DFT results

At the harmonic transition-state theory on rev-vdW-DF2 level, AlH(CH3)2I(ads) → AlH(CH3)2(ads) + I(ads) on Al/Cu-terminated θ-CuAl2(101) (remark: this method missed its lab check on barriers; the barrier may be far too high, as the path may not begin at the reactant's lowest pose) shows a log10 of the reverse rate constant in s⁻¹ at 300 °C, per site at unit coverages of 9.1. According to harmonic transition-state theory on RPBE//rev-vdW-DF2, the splitting of adsorbed SiH2I2 into adsorbed SiH2I and one I adatom on the Si-terminated (112) face of tetragonal WSi2 precovered with iodine at an areal density of 5.6 atoms/nm² (1.24 nm² surface supercell) (remark: the surface itself rearranges; the layer rearranges into a higher form than its reference, and a lower one may exist; an adsorbed state may be short-lived; the layer has a lower arrangement that the search missed; may include a further rebuilding of the surface) has a log10 of the reverse rate constant in s⁻¹ at 300 °C, per site at unit coverages of 5.6. According to harmonic transition-state theory on r²SCAN+rVV10//rev-vdW-DF2, the reaction Rh(acac)(CO)2* + H* → Rh(CO)2* + Hacac* on Rh(111) (Hacac: acetylacetone (enol), acac: acetylacetonate) (remark: the same calculation in rev-vdW-DF2 missed its lab check on barriers; a ligand is bound by another atom than usual; the saddle is only one stage's, and another may be higher; DFT didn't follow the whole path; the slab's lower magnetic state isn't used) has a log10 of the reverse rate constant in s⁻¹ at 300 °C, per site at unit coverages of 4.4. At the harmonic transition-state theory on rev-vdW-DF2 level, the reaction CH3CH2I* → C2H5* + I* on Mo(110) precovered with 10.7 F per nm² (1.12 nm² cell) (remark: this method missed its lab check on clean surfaces' barriers; the layer rearranges into a higher form than its reference, and a lower one may exist; the layer has a lower arrangement that the search missed; further bonds break past the saddle) shows a log10 of the reverse rate constant in s⁻¹ at 300 °C, per site at unit coverages of -1.9. According to harmonic transition-state theory on rev-vdW-DF2, the reaction NiCp(NO)* → Ni(NO)* + (Cp)* on Al-terminated NiAl(100) (remark: this method missed its lab check on barriers; it probably has a faster way to split; no saddle, and the path may rise further) has a log10 of the reverse rate constant in s⁻¹ at 300 °C, per site at unit coverages of 6.8 and a log10 of the probability of reaction per surface impingement from the gas at 300 °C of 0.0. According to harmonic transition-state theory on optB88-vdW//rev-vdW-DF2, the reaction IrCp(CO)2* → Ir(cyclo[CCHCHCHCH])(CO)2* + H* on Ir(211) (remark: the same calculation in rev-vdW-DF2 missed its lab check on barriers; an adsorbate's ring lies on the surface, and has nearly left its metal; it probably has a faster way to split) has a log10 of the reverse rate constant in s⁻¹ at 300 °C, per site at unit coverages of 1.7. At the harmonic transition-state theory on RPBE//rev-vdW-DF2 level, the reaction H2* → 2 H* on Ru/Si-terminated CsCl-type RuSi(110) precovered with 8.2 Cl per nm² (0.97 nm² surface supercell) (remark: the surface itself rearranges; the layer rearranges into a lower form than its reference; the layer has a lower arrangement that the search missed; the search may have missed a lower arrangement of the layer) shows a log10 of the reverse rate constant in s⁻¹ at 300 °C, per site at unit coverages of 10.2. At the harmonic transition-state theory on RPBE//rev-vdW-DF2 level, the reaction Ti(N(CH3)2)4* → Ti(N(CH3)2)3* + N(CH3)2* on Si/Ti-terminated C54-TiSi2(131) (axes a < b < c) (remark: no saddle, as the path falls straight to the products) shows a log10 of the reverse rate constant in s⁻¹ at 300 °C, per site at unit coverages of -8.6 and a log10 of the probability of reaction per surface impingement from the gas at 300 °C of -13.4. According to harmonic transition-state theory on r²SCAN+rVV10//rev-vdW-DF2, O2(ads) → 2 O(ads) on the Ru(10-15) surface with a preadsorbed Me-amd coverage of 2.4 nm⁻² (1.69 nm² cell, Me-amd: N,N'-dimethylacetamidinate) (remark: the same calculation in rev-vdW-DF2 missed its lab check on clean surfaces' barriers) has a log10 of the reverse rate constant in s⁻¹ at 300 °C, per site at unit coverages of -20.0. According to harmonic transition-state theory on RPBE//rev-vdW-DF2, SiI3OCH3* → SiI2OCH3* + I* on Si-terminated HfSi(210) (b < c < a) (remark: it probably has a faster way to split) has a log10 of the reverse rate constant in s⁻¹ at 300 °C, per site at unit coverages of 5.9 and a log10 of the probability of reaction per surface impingement from the gas at 300 °C of 0.0. At the harmonic transition-state theory on r²SCAN+rVV10//rev-vdW-DF2 level, the surface reaction SiH3Cl(ads) → SiH3(ads) + Cl(ads) on Ni/Si-terminated NiSi(111) initially covered with CO at 8.6 per nm² (1.16 nm² surface supercell) (remark: the same calculation in rev-vdW-DF2 missed its lab check on clean surfaces' barriers; the surface itself rearranges; the layer rearranges into a higher form than its reference, and a lower one may exist; the barrier may be too high, as the path starts above the reactants' lowest state) shows a log10 of the reverse rate constant in s⁻¹ at 300 °C, per site at unit coverages of -10.1. At the harmonic transition-state theory on rev-vdW-DF2 level, the reaction Co(tmeda)Cl2* + Si* → Co(tmeda)Cl* + SiCl* on Si-terminated CoSi2(111) (tmeda: tetramethylethylenediamine) (remark: this method missed its lab check on barriers; the barrier may be too low, as DFT didn't follow the whole path) shows a log10 of the reverse rate constant in s⁻¹ at 300 °C, per site at unit coverages of 6.0. At the harmonic transition-state theory on rev-vdW-DF2 level, the reaction SiH2I2* → SiH2I* + I* on Ni-terminated δ-Ni2Si(100) (axes b < a < c) precovered with 5.7 CO per nm² (1.05 nm² surface supercell) (remark: this method missed its lab check on clean surfaces' barriers; the layer rearranges into a higher form than its reference, and a lower one may exist) shows a log10 of the reverse rate constant in s⁻¹ at 300 °C, per site at unit coverages of 2.5 and a common logarithm of the reaction probability per surface collision from the gas phase at 300 °C, layer blocking not included of 0.0. According to harmonic transition-state theory on r²SCAN+rVV10//rev-vdW-DF2, the reaction TaHCp2* → TaH(Cp)* + (Cp)* on N-terminated ε-TaN(10-11) (remark: the same calculation in rev-vdW-DF2 missed its lab check on barriers) has a log10 of the reverse rate constant in s⁻¹ at 300 °C, per site at unit coverages of 1.3. According to harmonic transition-state theory on r²SCAN+rVV10//rev-vdW-DF2, the reaction Mo(NH)I* → MoI* + NH* on Mo/N-terminated β-Mo2N(001) (remark: the same calculation in rev-vdW-DF2 missed its lab check on barriers; a lower path, on which other bonds change too, may exist) has a log10 of the reverse rate constant in s⁻¹ at 300 °C, per site at unit coverages of 6.4. At the harmonic transition-state theory on RPBE//rev-vdW-DF2 level, the surface reaction AlI3* + NiCl2* ⟶ AlClI3* + NiCl* on the Al-terminated Ni2Al3(10-11) slab (remark: an adsorbate has partly split; further bonds break past the saddle) shows a log10 of the reverse rate constant in s⁻¹ at 300 °C, per site at unit coverages of 4.4.